Computed values

Within r²SCAN+U, NiSrP2O7 (space group P21/c) is found to have a rigidity modulus of 43 GPa and a Young's modulus (Y) of 108 GPa.
Within r²SCAN, Ca2CO4(001) surface (space group Pnma) is found to have a surface energy of 0.79 J m⁻².
GaAgP2S6 (space group C2) (orbitals: Ag Ga P S) was studied in r²SCAN+rVV10, where its Ga p-projected share of the lowest unoccupied states of the isolated monolayer equals 0.00 %, its P s-projected share of the lowest unoccupied states of the isolated monolayer equals 9 %, its P p-projected share of the lowest unoccupied states of the isolated monolayer equals 3 %, its S s-projected share of the lowest unoccupied states of the isolated monolayer equals 10 % and its S p-projected share of the lowest unoccupied states of the isolated monolayer equals 37 %.
AlSi12C12NH (space group P-3m1) was studied in r²SCAN, where its magnetic moment per atom equals 0.00 Bohr magnetons per atom.
MgTlF3 (space group R-3m) was studied in r²SCAN, where its enthalpy of formation equals -3.05 eV/atom.
Within r²SCAN, InHg2LiS4 (space group I-4) is found to have a calculated VBM–CBM gap of 1.28 eV.
Zn2La2SbAsO2 (space group R3m) was studied in HSE06, where its enthalpy of formation equals -1.88 eV/atom.
W18O55 (space group P-1) was studied in r²SCAN, over all directions, where its electron band mass equals 0.80 m_0.